reaction Rh(C2H4)(Cp)* → Rh(C2H4)* + (Cp)* on Rh(111) | harmonic transition-state theory on rev-vdW-DF2 (remark: this method missed its lab check on barriers; DFT didn't follow the whole path) | log₁₀ of the forward rate constant kf (s⁻¹) at 200 °C 11.9 | log₁₀ of the forward rate constant kf (s⁻¹) at 300 °C 12.1 | log₁₀ of the forward rate constant kf (s⁻¹) at 400 °C 12.2 | log₁₀(k_−1/s⁻¹), reverse step, per site with θ = 1 for each reacting adsorbate, T = 300 °C 8.5
the reaction Si2* → 2 Si* on Ru(10-15) | harmonic transition-state theory on rev-vdW-DF2 (remark: this method missed its lab check on barriers; an adsorbate's atoms are at most weakly bonded to each other) | log₁₀ of the forward rate constant kf (s⁻¹) at 200 °C 5.2 | log₁₀ of the forward rate constant kf (s⁻¹) at 300 °C 6.5 | log₁₀ of the forward rate constant kf (s⁻¹) at 400 °C 7.5
step in which adsorbed MoO(CH₃)Cl₃ and adsorbed H react to give adsorbed MoOCl₃ and adsorbed CH₄ on Mo(321) | harmonic transition-state theory on rev-vdW-DF2 (remark: this method missed its lab check on barriers; only an estimate, as no saddle converged; further bonds break past the saddle) | log10 of the forward rate constant in s⁻¹ at 200 °C, per site at unit coverages 4.7 | log10 of the forward rate constant in s⁻¹ at 300 °C, per site at unit coverages 6.3 | log10 of the forward rate constant in s⁻¹ at 400 °C, per site at unit coverages 7.5 | log₁₀(k_−1/s⁻¹), reverse step, per site with θ = 1 for each reacting adsorbate, T = 300 °C 3.7
SiH(CH₃)₃* → Si(CH₃)₃* + H* on Ir(111) | harmonic transition-state theory on optB88-vdW//rev-vdW-DF2 (remark: the same calculation in rev-vdW-DF2 missed its lab check on barriers; the path may rise further; it probably has a faster way to split; only an estimate, as no saddle converged) | log₁₀ of the forward rate constant kf (s⁻¹) at 200 °C 10.4 | log₁₀ of the forward rate constant kf (s⁻¹) at 300 °C 10.7 | log₁₀ of the forward rate constant kf (s⁻¹) at 400 °C 11.0 | log₁₀(k_−1/s⁻¹), reverse step, per site with θ = 1 for each reacting adsorbate, T = 300 °C 0.0 | log10 of the reactive sticking probability at 300 °C -0.1